When Rh(100) with adsorbed POF3 is calculated with optB88-vdW//rev-vdW-DF2 (remark: the same calculation in rev-vdW-DF2 missed its lab check), the Ead (negative = bound) is -0.84 eV and the formation energy ΔEf with respect to gaseous H2O, PH3, HF and H2 is -2.76 eV.
When an O atom (in a molecule with no bond to the surface; bonded to C; accepting 2 H bonds from O) of intact adsorbed EtCOOH on α-Al2O3 (0001) (hydroxylated, bridging OH: 15.3 nm⁻²) (coverage 0.73 × 10¹⁴ cm⁻²) is calculated with HSE06 ΔSCF on r²SCAN+rVV10 geometries, the O 1s core ionization energy (relative to the vacuum level of the surface with no adsorbate, calibrated using one experimental peak) is 536.53 eV and the O 1s chemical shift referenced to the substrate's own O 1s line is 2.38 eV.
We ran DD-PBE0 on HSE06 geometries on an indium–tantalum defect pair (In_Hf–Ta_Hf) in monoclinic hafnia (space group P21/c) (charge -1, spin 1/2, about C1 symmetry, nucleus: In with 7 O at 2.11 to 2.41 Å, part of the defect, 3.27 Å from the atom with the most spin) (remark: the isotropic part lacks core polarization) and found that its ¹¹⁵In isotropic hyperfine constant is 200 MHz and its axial component of the ¹¹⁵In hyperfine tensor, (A∥ − a_iso)/2 is 1.08 MHz.
We ran r²SCAN+rVV10 on the band of the Si-Cl stretch of Cl bonded to Si (mixed with the Si-Si stretch of Si bonded to three Cl and Si; the higher in wavenumber of 2 such; one mode per cell) at the reacting site after the step O-H* + O-Si(SiCl3)Cl2* → (O)2Si(SiCl3)Cl* + HCl (earlier: Si2Cl6 binds at O-H and loses Cl as HCl; SiCl3 = trichlorosilyl) on a-InGaZnO4 with 6.9 surface OH sites per nm² (cell covering 1.2 square nanometres) (remark: such values missed their lab check in r2SCAN+rVV10; one small patch, and a learned potential made the glass; the product may have lower forms) and found that its harmonic frequency ω is 603 cm⁻¹ and its harmonic wavenumber ν̃ of the deuterated analogue (D instead of H) is 603 cm⁻¹.
When the gas-phase protolysis SiH(N(CH3)2)3 + HCl → SiHCl(N(CH3)2)2 + HN(CH3)2 is calculated with ωB97M-V//ωB97X-D3(BJ), the enthalpy change of the reaction at 298 K is -40.4 kJ/mol, the free enthalpy of reaction ΔrG at 100 °C and 1 bar is -54.8 kJ/mol, the free enthalpy of reaction ΔrG at 200 °C and 1 bar is -58.7 kJ/mol, the free enthalpy of reaction ΔrG at 300 °C and 1 bar is -62.4 kJ/mol and the free enthalpy of reaction ΔrG at 400 °C and 1 bar is -66.1 kJ/mol.
When the aqueous reaction H3PO4 + Ga(OH)2(NHGaCl2(H2O))(H2O) → P(O)(OH)2(OGaCl2(H2O)) + Ga(OH)2(NH2)(H2O) (non-ionized species at 1 mol·L⁻¹ in pure water, solvent not modeled explicitly) is calculated with ωB97M-V/C-PCM//B3LYP-D4 (remark: checked against only a few measurements), the ΔG_rxn at 25 °C is -30.4 kJ/mol.
We ran r²SCAN+rVV10 on t-ZrO2:La (P42/nmc) with 6.25% La on the cation sublattice and 1.56% charge-compensating V_O on the O sublattice (lattice-matched to the polar phase's (001) plane under -1% biaxial strain, own minimum-energy orientation, cation disorder from a single Zr30La2O63 SQS) (remark: this method missed its lab check) and found that its film energy relative to the polar orthorhombic phase (Pca2_1) film is 1.7 meV per formula unit.
When the gas-phase ligand exchange Al(CH3CH(CH3)O)(CH3)2 + SiCl(CH3)3 → Al(CH3CH(CH3)O)(CH3)Cl + Si(CH3)4 is calculated with ωB97X-D3(BJ), the Δ‡S at 298 K and 1 bar (singlet PES, referenced to separated reactants) is -206.9 J/(mol K) and the ZPE(TS) − ΣZPE(isolated reactants) for the singlet path is 7.0 kJ/mol.
When HCOO adsorbed on Ru(10-15) precovered with 1.8 acac per nm² (1.69 nm² cell, acac: acetylacetonate) is calculated with RPBE//rev-vdW-DF2 (remark: the same calculation in rev-vdW-DF2 missed its lab check on clean surfaces), the formation energy taking H2O(g), CH4(g) and H2(g) as reference states is 0.97 eV.
We ran DFT-HSE06 on a sulfur–vacancy defect pair (S_O–V_O) in zincite (zinc oxide) (charge +1, spin 1/2, about Cs symmetry, nucleus: Zn with 3 O at 1.93 to 1.94 Å, 3.07 Å from the atom with the most spin, mean of 2 alike) (remark: this charge is never the stable one; the isotropic part lacks core polarization) and found that its isotropic part of the zinc-67 hyperfine coupling is 78.7 MHz and its ⁶⁷Zn dipolar hyperfine coupling T (A∥ = a_iso + 2T) is 6.48 MHz.
When the gas-phase ion-pair formation e⁻ + WCl5(NEt2) → WCl4(NEt2)⁺ + Cl⁻ + e⁻ is calculated with ωB97M-V//ωB97X-D3(BJ) (remark: not checked against measurements), the reaction threshold energy from thermochemistry at 0 K is 6.17 eV.
When the reaction CF3C(O)O* → CF2C(O)O* + F* on Ir(111) precovered with 7.8 F per nm² (1.03 nm² cell) is calculated with optB88-vdW//rev-vdW-DF2 (remark: not checked against measurements), the ΔE_rxn (species adsorbed separately) is 0.96 eV.
When the band of the O-H stretch of OH bonded to Hf (the 2nd highest in wavenumber of 3 such; one mode per cell) at the reacting site before the step Hf-O-H* + AlMe3 → Hf-O-AlMe2* + CH4 (earlier: HfCl4 binds at O-H and loses Cl as HCl, then H2O replaces the grafted group's Cl with OH, releasing HCl (three times)) on low-cristobalite SiO2(101) (single-silanol coverage: 4.9 nm⁻²) (cell covering 1.6 square nanometres) is calculated with rev-vdW-DF2, the average length of the bonds undergoing the stretching vibration is 0.969 Å.
When an O atom (bonded to 1 Ga and 2 Zn; 3.53 Å from the defect) at an O vacancy holding one H (charge -1; as H on metal; the missing O was bonded to 2 Ga and 1 Zn; nearest metals Ga at 1.4 Å, Ga at 1.6 Å, Zn at 1.7 Å, Zn at 3.2 Å and Zn at 3.3 Å) in a-Ga-Zn-O (cation ratio Ga:Zn = 1:5) is calculated with HSE06 on r²SCAN geometries (remark: such values missed their lab check; a learned potential made the glass; it may ionize in a larger cell; metals trap two of the electrons, and in HSE06 such forms are almost never as stable as charge +1), the ¹⁷O quadrupolar coupling constant C_Q is 5.44 MHz.
We ran RPBE on Ni at the coincidence boundary between Mo (110) and 3C-SiC (111) terminated by Si (one solute atom per 0.84 nm², with SiC strained 2.3% and 0.2% to fit a 6:5 surface-cell match at 19.5° rotation) (remark: the same calculation in r2SCAN missed its lab check; an idealized interface, with no sites tried inside the SiC; includes a transfer of charge that parted faces wouldn't have) and found that its solute-induced change in the work of separation per solute atom in the Rice-Wang model, solute on the SiC side after fracture (negative = embrittling) is -0.03 eV.
When the band of the Al-Cl stretch of Cl bonded to Al and Mo (mixed with the Mo-Cl stretch of Cl bonded to Mo; one mode per cell) at the reacting site after the step MoO2Cl2 → MoO2Cl* + Cl* on bare Al(111) (1.1 nm² cell) is calculated with DFT-PBEsol (remark: the product may have lower forms), the average length of the bonds undergoing the stretching vibration is 2.234 Å.